Calculated properties

1. 4H-SiC [P63mc], B on Si's site next to interstitial O, 4H polytype, charge -1, Cs symmetry, local vibrational mode: the 2nd highest of 5, mostly of atoms other than the defect's B and O: RPBE at r2SCAN's lattice (remark: may lie within the host's longitudinal optical band) harmonic vibrational wavenumber 981 1/cm
2. hydroxylated α-cristobalite SiO2(101) (single silanols, 4.9 OH/nm²), band of the bend of OH bonded to Si (mixed with the Si-O stretch of OH bonded to Si; motion of the slab's own bonds; the 2nd highest in wavenumber of 3 such; one mode per cell) at the reacting site before the step Hf-O-H* + ZrCl4 → Hf-O-ZrCl3* + HCl (earlier: HfCl4 binds at O-H and loses Cl as HCl, then H2O replaces the grafted group's Cl with OH, releasing HCl (three times)), 1.6 nm² surface cell: PBEsol (remark: such values missed their lab check in r2SCAN+rVV10) ω_harm 991 1/cm
3. Si(100)-(2×1)-H phase with all dimers doubly occupied as H–Si–Si–H, band of the C-H stretch of CH2 bonded to C and N (the 4th highest in wavenumber of 4 such; one mode per cell) at the reacting site after the step Si-H* + Hf(NEt2)4 → Si-Hf(NEt2)3* + HNEt2, 1.2 nm² surface cell: rev-vdW-DF2 (remark: the product may have lower forms) ω_harm 2746 1/cm
4. a-InGaZnO4 (6.9 OH/nm²), band of the bend of OH bonded to Ga and Mo (one mode per cell) at the reacting site before the step O-H* + O-MoO2Cl* → (O)2MoO2* + HCl (earlier: MoO2Cl2 binds at O-H and loses Cl as HCl), 1.2 nm² surface cell: r2SCAN+rVV10 (remark: such values missed their lab check in r2SCAN+rVV10; one small patch, and a learned potential made the glass) ω_harm 903 1/cm, harmonic band position after H → D exchange 693 1/cm